Q: What does DFT-HSE06 give for hexagonal Mn-Au-Ga compound MnAuGa (space group P6₃/mmc, No. 194) (remark: doubtful)?
A: The heat of formation is -0.3 eV atom⁻¹.

Task: estimate the DFT (LDA) result for tetragonal KGaGeS₄ (space group I4̄, No. 82).
Answer: heat of formation -0.9 eV atom⁻¹